Calculated properties

polar orthorhombic (Pca21) ZrO2 with Er on 6.25% of the cation sites and compensating vacancies on 1.56% of the O sites, (001) film at 0% biaxial strain, one quasi-random Zr30Er2O63 cell, single domain, axis 1 the long one and 3 along the polarization as counted from fluorite by r²SCAN (remark: not checked against measurements) -> piezoelectric constant e33 -1.28 C/m², piezoelectric constant e31 -1.50 C/m², piezoelectric constant e32 -1.73 C/m², piezoelectric constant e15 -0.22 C/m², piezoelectric constant e24 0.71 C/m²
isolated system of one neutral arsenic atom and one neutral tin atom, lowest electronic state found by scalar-relativistic r²SCAN -> energy of the next electron configuration found above the lowest (0.3 Å apart) 0.55 eV, energy of the next electron configuration found above the lowest (0.45 Å apart) 0.21 eV, energy of the next electron configuration found above the lowest (0.5 Å apart) 0.02 eV, energy of the next electron configuration found above the lowest (0.6 Å apart) 0.22 eV, energy of the next electron configuration found above the lowest (2 Å apart) 0.77 eV, energy of the next electron configuration found above the lowest (2.2 Å apart) 0.14 eV
Mg-substituted polar orthorhombic Hf0.5Zr0.5O2 with Mg on 3.12% of cation sites and 1.56% of the O sites vacant to compensate it, clamped to the polar phase's (111) plane at 0% biaxial strain, in its own lowest orientation, one quasi-random Zr16Hf15MgO63 cell by LDA (remark: not checked against measurements) -> energy relative to the polar Pca21 film 0.0 meV per formula unit
SiHBr3_ads → SiHBr2_ads + Br_ads on silicon-terminated tetragonal WSi2(112) by rev-vdW-DF2 -> Si-Br distance in the transition state (breaking bond) 2.37 Å, magnitude of the transition state's imaginary frequency (rigid slab) 124 cm-1, net Bader charge on the adsorbate in the transition state -0.18 e, zero-point correction to the forward barrier -0.05 eV
adsorbate-free W(110), surface W atom (bonded to 10 W, and to Cl of the adsorbate; level with the adsorbate-free surface's top heavy atom; one of 2 alike) beside reacted HCl (split into Cl (on W) and H (on W)), coverage 0.88 per nm² by PBEsol ΔSCF on r²SCAN+rVV10 geometries (remark: its lab check passed, but had no case like this; other products may be lower) -> core-level W 4f7/2 binding energy (from the Fermi level, calibrated to one measured line) 31.25 eV, core-level W 4f7/2 binding-energy shift (relative to the substrate's own line) -0.14 eV
surface-hydroxylated m-HfO2(-111) (2.3 OH_t and 2.3 OH_br per nm²), I atom (bonded to Hf, and to Hf of the surface; one of 3 alike) of intact adsorbed HfI4, coverage 0.76 per nm² by PBEsol ΔSCF on r²SCAN+rVV10 geometries (remark: its lab check passed, but had no case like this; at best metastable, as a reacted form is lower; a bond of the surface opens) -> core-level I 3d5/2 binding energy (from the vacuum level of the adsorbate-free surface, calibrated to one measured line) 624.75 eV
a single Al adatom on Al(111) with Ta in a quarter of its top layer by r²SCAN+rVV10 (remark: the added element's arrangement is assumed) -> distance to the nearest Al atom (at the easiest hop's saddle) 2.70 Å, height above the clean surface's outermost atom (at the easiest hop's saddle) 2.04 Å, magnitude of its Hirshfeld spin moment (at the easiest hop's saddle) 0.00 μB
H interstitial near the amorphous HfO2/amorphous InGa3Zn2O8 interface, 3.8 Å into the amorphous HfO2 from interface 2, bonded to 1 O at charge +1, bonded to 3 Hf at charge -1 by HSE06 (remark: one site in one model) -> net spin moment (charge state +1) 0.00 μB, length of the H atom's shortest bond, to O (charge state +1) 0.979 Å, intrinsic atomic orbital (IAO) charge of the H atom (charge state +1) 0.37 e
reactant-side complex on the gas-phase pathway from MoCl5 + Si(OOH)(OSiH3)3 to Mo(OOSi(OSiH3)3)Cl4 + HCl, doublet; second reactant: a molecular model of a hydroperoxide; surface modeled: silica by r²SCAN-D4//ωB97X-D3(BJ) (remark: not checked against measurements) -> enthalpy at 298 K relative to the separated reactants -70.6 kJ/mol
gas-phase reaction Ta(CH3O)5 → TaO(CH3O)4 + CH3 by ωB97M(2)//PBE0-D3(BJ) (remark: not checked against measurements) -> reaction enthalpy at 298 K 371.7 kJ/mol
GeH4 adsorbed on hydroxylated α-Al2O3(0001), with 15.3 bridging OH per nm², coverage 0.73 per nm², intact by r²SCAN+rVV10 -> shortest nonbonded distance from adsorbate Ge to surface O 3.10 Å, largest change in Ge-H bond length on adsorption 0.009 Å
reduced-density amorphous InGaZnO4 (ρ = 5.24 g cm⁻³), O atom (bonded to 3 In and 1 Zn at 2.10 to 2.29 Å), defect-free, quenched sample 3 by HSE06 on r²SCAN geometries (remark: such values missed their lab check; a learned potential made the glass) -> quadrupole coupling C_Q of ¹⁷O 1.21 MHz
a (100) superlattice of rutile TiO2 and ZrO2, 1 and 3 cation planes in turn, stress-free, space group P2, the ideal rutile cell's axes, single domain at 0 K and fixed strain by PBEsol (remark: the same calculation in r2SCAN+rVV10 missed its lab check; the cell is polar, so this may be a frozen ferroelectric's response; undoped rutile TiO2 comes out much too soft) -> mean static permittivity 37.3, static permittivity normal to the layers 39.4, static permittivity along a 39.4, static permittivity along b 40.6, static permittivity along c 31.8
OH-covered bixbyite In2O3(111), bridging OH site density 3.4 per nm², reaction O-H* + Si2Cl6 → O-Si(SiCl3)Cl2* + HCl (first ligand exchange; SiCl3 = trichlorosilyl), 1.78 nm² cell by r²SCAN+rVV10 (remark: other bonds change too) -> zero-point correction to the activation barrier (from the adsorbed state) -0.07 eV, zero-point correction to the transition-state energy (relative to the separated reactants) 0.00 eV, zero-point correction to the reaction energy (from the separated reactants to the separated products) -0.10 eV
half-Heusler magnesium silver antimonide, r2SCAN structure by r²SCAN + spin-orbit coupling + Boltzmann transport with a constant mean free path (remark: not checked against measurements; without dispersion, so weakly bound layers or chains may lie too far apart) -> transverse orbital magnetoresistance Δρ/ρ (averaged over three axes, with field times mean free path at 100 T nm) 1.7 %, transverse orbital magnetoresistance Δρ/ρ (averaged over three axes, with field times mean free path at 1000 T nm) 73 %, longitudinal orbital magnetoresistance Δρ/ρ (averaged over three axes, with field times mean free path at 100 T nm) 0.72 %, longitudinal orbital magnetoresistance Δρ/ρ (averaged over three axes, with field times mean free path at 1000 T nm) 13 %
adsorbate-free Mo(110), Cl atom (in Cl4Mo; bonded to Mo, and to 3 Mo of the surface; one of 2 alike) of the adsorbed product of the step MoCl5 → MoCl4* + Cl*, coverage 0.89 per nm² by r²SCAN+rVV10 (remark: the product may have lower forms) -> bond length Cl-Mo 2.60 Å, shortest bond length Cl-Mo (to the surface) 2.52 Å, longest bond length Cl-Mo (to the surface) 2.85 Å, height above the adsorbate-free surface's top heavy atom 2.2 Å
a-SiO2 (4.1 OH/nm²), reaction O-H* + Hf(NO3)4 → O-Hf(NO3)3* + HNO3, 1.45 nm² cell by optB88-vdW//r²SCAN+rVV10 (remark: r2SCAN+rVV10 missed its lab check on barriers; one patch of a glass that a learned potential made; the slab has a lower form) -> activation barrier (from the adsorbed state) 1.18 eV, transition-state energy (relative to the separated reactants) -0.52 eV
gaseous LaI2 by PBE0-D3(BJ) -> La-I distance (centre to ligand) 2.928 Å, intrinsic atomic orbital charge on the central La 0.60 e, Bader charge on the central La 1.30 e
aqueous equilibrium [WO4]²⁻ + C2H4O2 + H2O ⇌ [WO2(C2H3O2)(OH)3]²⁻, ligand, in any protonation state: acetate by ωB97M-V/SMD//B3LYP-D4 with no outer waters (remark: not checked against measurements, and ωB97M-V/SMD's mean absolute error on binding constants is 8.1 log units) -> log10 of the equilibrium constant at 25 °C -2.6, standard Gibbs energy of reaction at 25 °C 14.7 kJ/mol
SiF3(GeH3) + H2O2 → SiF3(OGeH3) + H2O (in water), undissociated molecules at 1 mol/L in pure water, no explicit solvent by PBE0-D3(BJ)/SMD//B3LYP-D4 (remark: checked against only a few measurements) -> Gibbs energy of reaction at 25 °C -449.4 kJ/mol
the gas-phase reaction CH3C(O)OH + cyclo[OSiH2OSiH2] → CH3C(O)OSiH2OSiH2OH, second reactant: a molecular model of a siloxane ring of two Si; surface modeled: silica by transition-state theory with Eckart tunneling on ωB97M-V//ωB97X-D3(BJ) (remark: not checked against measurements; overstated, as the saddle lies below the reactants) -> log10 of the reaction probability per collision (100 °C, high-pressure limit) -1.6, log10 of the reaction probability per collision (200 °C, high-pressure limit) -2.4, log10 of the reaction probability per collision (300 °C, high-pressure limit) -2.9, log10 of the reaction probability per collision (400 °C, high-pressure limit) -3.3
PF on Si-terminated RhSi(011) (MnP prototype, axes b < a < c) by rev-vdW-DF2 -> shortest bond from adsorbate P to surface Si 2.38 Å, shortest bond from adsorbate P to surface Rh 2.38 Å, F-P bond length within the adsorbate 1.63 Å
CH4* → CH3* + H* on the Si-terminated (10-11) surface of hexagonal MoSi2 by optB88-vdW//rev-vdW-DF2 (remark: not checked against measurements) -> reaction energy (each species adsorbed separately) -0.26 eV
gas-phase dissociative ionization e⁻ + AlH2(nPr) → AlH2⁺ + nPr + 2 e⁻ by PBE0-D3(BJ)//ωB97X-D3(BJ) (remark: not checked against measurements) -> thermochemical threshold energy at 0 K 10.32 eV
Mg-substituted polar orthorhombic HfO2 with Mg on 3.12% of cation sites and 1.56% of the O sites vacant to compensate it, (001) film at -1% biaxial strain, one quasi-random Hf31MgO63 cell, uniform polarization reversal through the tetragonal structure by r²SCAN+rVV10 -> volume per cation site (at the transition state) 32.59 Å³, computed band gap (at the transition state) 4.76 eV
hydroxylated monoclinic ZrO2(-111), with 4.5 bridging OH per nm², reaction [C4H10O3P]H* + Hf(NMe2)4 → [C4H10O3P]Hf(NMe2)3* + HNMe2 (Hf(NMe2)4 = tetrakis(dimethylamido)hafnium) at a full inhibitor layer of butylphosphonic acid (bound by BuPO3H2 + OH* → PC4H10O3* + H2O; 4.5 per nm²), less one molecule per cell,, 1.33 nm² cell by HSE06-D3(BJ)//r²SCAN+rVV10 (remark: not checked against measurements; a chelated product may be lower; the reference layer relaxed to a lower form) -> reaction energy (from the separated reactants to the adsorbed products) -1.86 eV, reaction energy (from the separated reactants to the separated products) -1.15 eV
clean copper (111) surface, tetrakis(dimethylamido)hafnium adsorbed on a full inhibitor layer of butylphosphonic acid (bound by BuPO3H2 → PC4H10O3* + ½ H2; 5.4 per nm²), less one molecule per cell,, 1.48 nm² cell by r²SCAN+rVV10 (remark: the reference layer relaxed to a lower form) -> shortest distance from the molecule's Hf to an inhibitor's H 3.19 Å, height of the precursor's Hf above the undisturbed layer's top heavy atom 3.6 Å, net Bader charge of the adsorbed molecule 0.02 e
F⁻ attack on a GeF3-SiH3 cluster representing SiGe with Ge–Si bond rupture in aqueous medium, 3 further explicit waters, etchant at 1 mol/L, an alternative to the lowest path found, associative path by LC-ωPBE-D3(BJ)/SMD//B3LYP-D4 (remark: this method missed its lab check; rough, as a constrained structure stands in for a saddle; ωB97M-V's barriers for Ge and SiGe are far above those from measured etch rates) -> Gibbs energy barrier at 25 °C (largest rise from the reactants or any minimum reached first) 168.9 kJ/mol
gas-phase DEA reaction OsH4 + e⁻ → OsH3 + H⁻ by ωB97M-V//ωB97X-D3(BJ) (remark: not checked against measurements) -> thermochemical threshold energy at 0 K 2.17 eV
clean TiN(100) surface, reaction [C4H9S]* + Ru(PhEt)(Et-chd) → [C4H9S]Ru(PhEt)* + Et-chd (Ru(PhEt)(Et-chd) = (1-ethyl-1,4-cyclohexadiene)(ethylbenzene)ruthenium) at a full inhibitor layer of butanethiol (bound by BuSH → C4H9S* + ½ H2; 5.6 per nm²), less one molecule per cell,, 1.78 nm² cell, gas at 10 Pa by transition-state theory on optB88-vdW//r²SCAN+rVV10 (remark: not checked against measurements; from a constrained structure, not a true saddle; its electronic state is in doubt; the reference layer relaxed to a lower form; with estimated vibrations) -> Arrhenius activation energy of the reaction from the adsorbed state (250 °C) 4.40 eV, log10 of the rate constant of the reaction from the adsorbed state in s⁻¹ (250 °C) -28.5, log10 of the reaction probability per collision (250 °C) -40.1
Mo2N (I41/amd), Au migration by the vacancy mechanism, on Mo's site, paired with a vacancy of Mo by r²SCAN -> Bader charge of Au (at the transition state) -0.71 e, magnetic moment of Au (at the transition state) 0.02 μB, relaxation volume (at the transition state) 3.6 Å³, shortest Au-N distance (at the transition state) 2.47 Å, shortest Au-Mo distance (at the transition state) 2.66 Å
amorphous In-Ga-Zn oxide (In:Ga:Zn = 2:2:1), In atom (bonded to 5 O; 3.03 Å from the defect) at interstitial H (charge -1; as H on metal; nearest metals Zn at 1.6 Å, In at 1.9 Å, In at 3.0 Å, Zn at 3.3 Å and Zn at 3.3 Å) by r²SCAN (remark: such values missed their lab check, which had only other elements; a learned potential made the glass; usually not the lowest form at this charge; includes a lasting rearrangement of the glass) -> quadrupole coupling C_Q of ¹¹⁵In 322 MHz, field-gradient asymmetry η 0.34